| Formula | Symmetry | Functional | Result |
|---|---|---|---|
| Y2AsPS8 | I-4m2 | PBEsol | density 3.179 g/cm³; mean distance to the nearest neighbour 2.225 Å; lattice constant a 8.831 Å; lattice constant c 7.237 Å; mean distance from the S site to its first shell of neighbours 2.125 Å |
| TaVSe5 | Pm | PBE | density 5.536 g/cm³; mean distance to the nearest neighbour 2.463 Å; lattice constant a 4.958 Å; lattice constant b 4.706 Å; lattice constant c 8.139 Å; β of the conventional cell 98.15 ° |